Calculated properties

hybrid DFT (HSE06) gives orthorhombic tungsten monophosphide (remark: without LO-TO splitting) a highest optical phonon frequency at Γ of 439 cm⁻¹. vdW-DF2 predicts that NbMo2 (#69) (remark: without LO-TO splitting) has a highest optical phonon frequency at Γ of 216 cm⁻¹. hybrid DFT (HSE06) gives Y2ScAl6 (#191) (remark: without LO-TO splitting) a highest optical phonon frequency at Γ of 406 cm⁻¹. DFT (r2SCAN) gives trinickel nitride (Ni3N) (#187) (lattice fixed to that of Mn3N) (remark: without LO-TO splitting) a highest optical phonon frequency at Γ of 573 cm⁻¹. DFT (r2SCAN) predicts that ZrNi2Si2 (#139) (remark: without LO-TO splitting) has a highest optical phonon frequency at Γ of 492 cm⁻¹. DFT (PBEsol) predicts that Ta4NiPd5 (#65) (remark: without LO-TO splitting) has a highest optical phonon frequency at Γ of 205 cm⁻¹. DFT (PBEsol) predicts that Ta2NbWSe6 (#146) (remark: without LO-TO splitting) has a highest optical phonon frequency at Γ of 275 cm⁻¹. DFT (PBEsol) predicts that GeSi8C (#160) (external pressure of 16 GPa) (remark: without LO-TO splitting) has a highest optical phonon frequency at Γ of 781 cm⁻¹.